{"formula": "t-ZrO₂:Sr (P42/nmc) with 3.12% Sr on the cation sublattice and 1.56% charge-compensating V_O on the O sublattice", "case": "clamped to the polar phase's (001) plane at 0% biaxial strain, in its own lowest orientation, one quasi-random Zr31SrO63 cell", "xc": "r²SCAN+rVV10", "remark": "not checked against measurements", "shortest edge of the pseudocubic cell [Å]": 5.066, "middle edge of the pseudocubic cell [Å]": 5.098, "longest edge of the pseudocubic cell [Å]": 5.281}